* Ac2S2Te [P-3m1]: r2SCAN+D4 direction-averaged hole mass m_h (harmonic mean) 0.549 m₀
* Al2N8Sn3Zn3 [#81]: r2SCAN lattice parameter a 4.667 Å, lattice parameter c 9.306 Å
* KLaO2 [#194], V_O^0, 32-site supercell, all Δμ = 0 relative to the elemental phases: r2SCAN formation energy 6.83 eV
* Li2GeF6 [P42/mnm], Pb substituting for Li, 1 in 8: SCAN+rVV10 calculated widest gap in the density of states around E_F 2.655 eV, calculated HOMO-LUMO gap 1.117 eV
* Ni3Si4 [#12], (001) surface plane, 9.0 Å slab: HSE06 work function Φ 4.40 eV
* AuCaSr2 [#62], (110) surface plane, 9.4 Å slab: r2SCAN electronic density of states near the Fermi level (within about 0.2 eV) 0.871 states/eV per atom
* Mo2RhNi [I4/mmm]: rMS-RPBEl (remark: doubtful: it includes the strain energy of another functional's geometry) ΔE_f -0.07 eV/atom
* Cs3O4Pt [#139]: MACE-MPA-0 (machine-learned potential) ΔE_f -1.19 eV/atom